Computed values

Calculations on a substitutional aluminum impurity at the zirconium site next to a substitutional aluminum impurity at the zirconium site in monoclinic ZrO$_{2}$ with r²SCAN yield a binding energy (positive if they attract) (Al_Zr(0) + Al_Zr(0) → Al_Zr–Al_Zr(0)) of 1.60 eV and a binding energy (positive if they attract) (Al_Zr(-1) + Al_Zr(-1) → Al_Zr–Al_Zr(-2)) of 0.03 eV.

With r²SCAN, we obtain for a substitutional zirconium impurity at the gallium site next to a substitutional titanium impurity at the gallium site in monoclinic Ga$_{2}$O$_{3}$ a binding energy (positive if they attract) (Ti_Ga(+1) + Zr_Ga(+1) → Ti_Ga–Zr_Ga(+2)) of -0.27 eV and a binding energy (positive if they attract) (Ti_Ga(0) + Zr_Ga(+1) → Ti_Ga–Zr_Ga(+1)) of 0.12 eV.